According to PET-OMAD, anharmonic (SCPH), on a structure that the potential relaxed and DFT didn't, cubic K<sub>2</sub>SnSeO<sub>6</sub> (space group Fm-3m, cubic) (temperature: 300) has a MLIP-based SCPH lowest static phonon frequency of the superlattice at 300 K of 80 cm⁻¹, a static frequency of the softest cell-doubling mode at 300 K (SCPH, machine-learned potential) of 93 cm⁻¹, an anharmonicity metric σ<sub>A</sub> (MLFF-based SCPH, T = 300 K) of 0.31, a vibrational free energy F<sub>vib</sub> at T = 300 K (SCPH, ML potential) of 21.2 meV/atom and a lowest temperature of dynamical stability from SCPH with an MLIP of 0.0 K.
At the PET-MAD, anharmonic (SCPH), on a structure that the potential relaxed and DFT didn't level, AlB2-type ThAl<sub>2</sub> (temperature: 300) shows a MLIP-based SCPH lowest static phonon frequency of the superlattice at 300 K of 9 cm⁻¹, a static frequency of the softest cell-doubling mode at 300 K (SCPH, machine-learned potential) of 9 cm⁻¹, a degree of anharmonicity at 300 K with zero-point vibrations included (SCPH, ML potential) of 0.19 and a vibrational free energy F<sub>vib</sub> at T = 300 K (SCPH, ML potential) of -15.2 meV/atom.
At the PET-OMAD, anharmonic (SCPH) (on a structure that the potential relaxed and DFT didn't) level, orthorhombic Ag<sub>2</sub>BaSiTe<sub>4</sub> (space group I222, orthorhombic) (temperature: 300) shows a MLIP-based SCPH lowest static phonon frequency of the superlattice at 300 K of 14 cm⁻¹, a static frequency of the softest cell-doubling mode at 300 K (SCPH, machine-learned potential) of 16 cm⁻¹, a static ω(Γ) of the lowest optical mode, if IR-active, at T = 300 K (SCPH, MLIP) of 18 cm⁻¹, an anharmonicity metric σ<sub>A</sub> (MLFF-based SCPH, T = 300 K) of 0.38, a vibrational free energy F<sub>vib</sub> at T = 300 K (SCPH, ML potential) of -69.0 meV/atom and a lowest temperature of dynamical stability from SCPH with an MLIP of 0.0 K.
According to PET-OMAD, anharmonic (SCPH) (on a structure that the potential relaxed and DFT didn't), cubic Cs<sub>2</sub>NaBi (space group F-43m, cubic) (temperature: 300) has a MLIP-based SCPH lowest static phonon frequency of the superlattice at 300 K of 13 cm⁻¹, a static frequency of the softest cell-doubling mode at 300 K (SCPH, machine-learned potential) of 19 cm⁻¹, a static ω(Γ) of the lowest optical mode, if IR-active, at T = 300 K (SCPH, MLIP) of 47 cm⁻¹, an anharmonicity metric σ<sub>A</sub> (MLFF-based SCPH, T = 300 K) of 0.34, a vibrational free energy F<sub>vib</sub> at T = 300 K (SCPH, ML potential) of -100.2 meV/atom and a lowest temperature of dynamical stability from SCPH with an MLIP of 0.0 K.
According to PET-OMAD, anharmonic (SCPH) (on a structure that the potential relaxed and DFT didn't), rhombohedral PbSn<sub>2</sub>GeTe<sub>4</sub> (space group R3m, rhombohedral) (temperature: 300) has a MLIP-based SCPH lowest static phonon frequency of the superlattice at 300 K of 23 cm⁻¹, a static frequency of the softest cell-doubling mode at 300 K (SCPH, machine-learned potential) of 23 cm⁻¹, a static ω(Γ) of the lowest optical mode, if IR-active, at T = 300 K (SCPH, MLIP) of 42 cm⁻¹, an anharmonicity metric σ<sub>A</sub> (MLFF-based SCPH, T = 300 K) of 0.35, a vibrational free energy F<sub>vib</sub> at T = 300 K (SCPH, ML potential) of -78.5 meV/atom and a lowest temperature of dynamical stability from SCPH with an MLIP of 0.0 K.
According to PET-MAD, anharmonic (SCPH) (on a structure that the potential relaxed and DFT didn't), AgF (space group Fm-3m) (temperature: 300) has a MLIP-based SCPH lowest static phonon frequency of the superlattice at 300 K of -22 cm⁻¹, a static frequency of the softest cell-doubling mode at 300 K (SCPH, machine-learned potential) of -22 cm⁻¹, a static ω(Γ) of the lowest optical mode, if IR-active, at T = 300 K (SCPH, MLIP) of 167 cm⁻¹, an anharmonicity metric σ<sub>A</sub> (MLFF-based SCPH, T = 300 K) of 0.60 and a lowest temperature of dynamical stability from SCPH with an MLIP of 450 K.
According to PET-OMAD, anharmonic (SCPH), on a structure that the potential relaxed and DFT didn't, trigonal Ti<sub>3</sub>PdPt<sub>2</sub>Ge<sub>3</sub> (space group P3m1, trigonal) (temperature: 300) has a MLIP-based SCPH lowest static phonon frequency of the superlattice at 300 K of 34 cm⁻¹, a static frequency of the softest cell-doubling mode at 300 K (SCPH, machine-learned potential) of 34 cm⁻¹, a static ω(Γ) of the lowest optical mode, if IR-active, at T = 300 K (SCPH, MLIP) of 63 cm⁻¹, an anharmonicity metric σ<sub>A</sub> (MLFF-based SCPH, T = 300 K) of 0.16, a vibrational free energy F<sub>vib</sub> at T = 300 K (SCPH, ML potential) of -12.2 meV/atom and a lowest temperature of dynamical stability from SCPH with an MLIP of 0.0 K.
At the PET-MAD, anharmonic (SCPH), on a structure that the potential relaxed and DFT didn't level, cubic CsNaSiF<sub>6</sub> (space group F-43m, cubic) (temperature: 300) shows a MLIP-based SCPH lowest static phonon frequency of the superlattice at 300 K of 23 cm⁻¹, a static frequency of the softest cell-doubling mode at 300 K (SCPH, machine-learned potential) of 29 cm⁻¹, a static ω(Γ) of the lowest optical mode, if IR-active, at T = 300 K (SCPH, MLIP) of 112 cm⁻¹, an anharmonicity metric σ<sub>A</sub> (MLFF-based SCPH, T = 300 K) of 0.25, a vibrational free energy F<sub>vib</sub> at T = 300 K (SCPH, ML potential) of 17.7 meV/atom and a lowest temperature of dynamical stability from SCPH with an MLIP of 0.0 K.
According to PET-MAD, anharmonic (SCPH), on a structure that the potential relaxed and DFT didn't, trigonal HfW<sub>3</sub>O<sub>8</sub> (space group P3m1, trigonal) (temperature: 300) has a MLIP-based SCPH lowest static phonon frequency of the superlattice at 300 K of 54 cm⁻¹, a static frequency of the softest cell-doubling mode at 300 K (SCPH, machine-learned potential) of 63 cm⁻¹, a static ω(Γ) of the lowest optical mode, if IR-active, at T = 300 K (SCPH, MLIP) of 123 cm⁻¹, an anharmonicity metric σ<sub>A</sub> (MLFF-based SCPH, T = 300 K) of 0.19, a vibrational free energy F<sub>vib</sub> at T = 300 K (SCPH, ML potential) of 46.9 meV/atom and a lowest temperature of dynamical stability from SCPH with an MLIP of 0.0 K.
According to PET-OMat, anharmonic (SCPH), on a structure that the potential relaxed and DFT didn't, cubic Sr<sub>3</sub>ThN<sub>3</sub>H (space group Pm-3m, cubic) (temperature: 300) has a MLIP-based SCPH lowest static phonon frequency of the superlattice at 300 K of -80 cm⁻¹, a static frequency of the softest cell-doubling mode at 300 K (SCPH, machine-learned potential) of -42 cm⁻¹, a static ω(Γ) of the lowest optical mode, if IR-active, at T = 300 K (SCPH, MLIP) of -80 cm⁻¹ and an anharmonicity metric σ<sub>A</sub> (MLFF-based SCPH, T = 300 K) of 0.63.
According to PET-OMAD, anharmonic (SCPH), on a structure that the potential relaxed and DFT didn't, hexagonal CaRh<sub>6</sub>Si<sub>3</sub>B (space group P-6m2, hexagonal) (temperature: 300) has a MLIP-based SCPH lowest static phonon frequency of the superlattice at 300 K of 48 cm⁻¹, a static frequency of the softest cell-doubling mode at 300 K (SCPH, machine-learned potential) of 48 cm⁻¹, an anharmonicity metric σ<sub>A</sub> (MLFF-based SCPH, T = 300 K) of 0.21, a vibrational free energy F<sub>vib</sub> at T = 300 K (SCPH, ML potential) of 3.2 meV/atom and a lowest temperature of dynamical stability from SCPH with an MLIP of 0.0 K.
According to PET-OMat, anharmonic (SCPH), on a structure that the potential relaxed and DFT didn't, cubic ThO<sub>2</sub> (space group Fm-3m, cubic) (temperature: 300) has a MLIP-based SCPH lowest static phonon frequency of the superlattice at 300 K of 69 cm⁻¹, a static frequency of the softest cell-doubling mode at 300 K (SCPH, machine-learned potential) of 90 cm⁻¹, a static ω(Γ) of the lowest optical mode, if IR-active, at T = 300 K (SCPH, MLIP) of 256 cm⁻¹, an anharmonicity metric σ<sub>A</sub> (MLFF-based SCPH, T = 300 K) of 0.20, a vibrational free energy F<sub>vib</sub> at T = 300 K (SCPH, ML potential) of 21.6 meV/atom and a lowest temperature of dynamical stability from SCPH with an MLIP of 0.0 K.
At the PET-OMAD, anharmonic (SCPH) (on a structure that the potential relaxed and DFT didn't) level, LiBi2 (space group P4/mmm) (temperature: 300) shows a MLIP-based SCPH lowest static phonon frequency of the superlattice at 300 K of 7 cm⁻¹, a static frequency of the softest cell-doubling mode at 300 K (SCPH, machine-learned potential) of 7 cm⁻¹, an anharmonicity metric σ<sub>A</sub> (MLFF-based SCPH, T = 300 K) of 0.41 and a vibrational free energy F<sub>vib</sub> at T = 300 K (SCPH, ML potential) of -66.9 meV/atom.
According to PET-MAD, anharmonic (SCPH), on a structure that the potential relaxed and DFT didn't, tetragonal Ta<sub>2</sub>O<sub>5</sub> (space group I4<sub>1</sub>/amd, tetragonal) (temperature: 300) has a MLIP-based SCPH lowest static phonon frequency of the superlattice at 300 K of 21 cm⁻¹, a static frequency of the softest cell-doubling mode at 300 K (SCPH, machine-learned potential) of 21 cm⁻¹, a static ω(Γ) of the lowest optical mode, if IR-active, at T = 300 K (SCPH, MLIP) of 31 cm⁻¹, a degree of anharmonicity at 300 K with zero-point vibrations included (SCPH, ML potential) of 0.26, a vibrational free energy F<sub>vib</sub> at T = 300 K (SCPH, ML potential) of 34.6 meV/atom and a lowest temperature of dynamical stability from SCPH with an MLIP of 0.0 K.